Calculated properties

We ran r2SCAN on HSE06 geometries on the (O_C + Al_C) complex in cubic diamond (carbon) (charge 0, spin 1/2, about Cs symmetry, nucleus: C with 4 C at 1.50 to 1.55 Å, 1.5 Å from the atom with the most spin) (remark: in a test radical the isotropic part was over 25% off the all-electron value) and found that its isotropic HFCC for ¹³C is -24.4 MHz and its dipolar ¹³C hyperfine coupling constant T (A∥ = a_iso + 2T) is -0.70 MHz.